First-principles data

- beta-zinc diphosphide (P2$_1$/c, No. 14), lead on the zinc site (site 1 of 2), 1 in 16: SevenNet-0 (machine-learned potential) substitutional energy 1.56 eV